Calculated properties

compound  symmetry  case  functional  remark  result
neutral hydrolysis of the Si–C bond of the SiC or SiCO model cluster SiF<sub>3</sub>-CH<sub>2</sub>Si(OH)<sub>3</sub> in water  -  in neat water with 3 additional explicit waters, associative route  PBE0-D3(BJ)/SMD//B3LYP-D4  this method missed its lab check  relative Gibbs energy of the pre-reactive complex (25 °C, separated reactants as zero) 3.9 kJ mol⁻¹; ΔG(separated reactants → intermediate adduct) at 25 °C 19.8 kJ mol⁻¹; Gibbs free energy change from the separate reactants to transition state 2 (Si–C bond rupture with 2 H transfers) at 25 °C 152.4 kJ mol⁻¹; Gibbs free energy of the product complex relative to the separated reactants at 25 °C -67.0 kJ mol⁻¹
Ge(100)-(2×1), with one H on each dimer atom  -  recoil ejection of Ge from the surface, kick along the outward normal to the Ge atom, which has 4 Ge-Ge bonds to the surface and lies 2.72 Å below the highest atom, 1.28 nm² cell at 0 K  RPBE on r2SCAN geometries  the same calculation in r2SCAN missed its lab check on differences between elements' cohesive energies  energy required to fully detach neutral Ge without re-optimisation of any atomic positions 6.47 eV
HfZrO<sub>4</sub>  Pc, #7  defect pair of a W-on-Hf substitution and a Sr-on-Hf substitution, alloy with ordered site occupancies, energetically preferred defect structure taken separately for each charge  DD-r2SCAN  the supercell may bias an open shell's anisotropy; not checked against measurements  P<sub>min</sub> (q = -2, E<sub>F</sub> at VBM), lowest principal value of the elastic dipole tensor P<sub>ij</sub> (P > 0 for expansion) 12.0 eV; elastic dipole P<sub>mid</sub> (intermediate eigenvalue, positive for outward expansion of the crystal), charge -2, E<sub>F</sub> = VBM 18.7 eV; largest elastic dipole eigenvalue at charge -2, Fermi energy at the valence-band maximum (positive if the lattice expands) 24.6 eV
Si2CN4  Aea2  Be on C's site  G0W0@r2SCAN + r2SCAN relaxation energies  an unsure finite-size correction; the host's gap may be too narrow; not converged with the cell's size; not checked against measurements  transition level (3+/4+) above E<sub>v</sub> 1.17 eV